Within r2SCAN meta-GGA, AuCaIn (Pnma) is found to have a modulus of the indium nuclear quadrupole coupling e²Qq/h of 137 MHz and a highest pure quadrupole resonance frequency of indium of 22.0 MHz.
FeNiP2Y (I-4m2) was studied in r2SCAN meta-GGA, where its modulus of the nickel nuclear quadrupole coupling e²Qq/h equals 2.63 MHz, its highest pure quadrupole resonance frequency of nickel equals 1.32 MHz, its principal EFG component Vzz at the P site equals 5.86 ×10²¹ V/m² and its electric field gradient asymmetry η at the phosphorus nucleus equals 0.30.
Nb6CrRu (I4/mmm) was studied in r2SCAN meta-GGA, where its modulus of the ruthenium nuclear quadrupole coupling e²Qq/h equals 25.7 MHz and its highest pure quadrupole resonance frequency of ruthenium equals 7.72 MHz.
Cu3F12InRb2 (C2/m) was studied in r2SCAN meta-GGA, where its modulus of the indium nuclear quadrupole coupling e²Qq/h equals 192 MHz and its highest pure quadrupole resonance frequency of indium equals 29.4 MHz.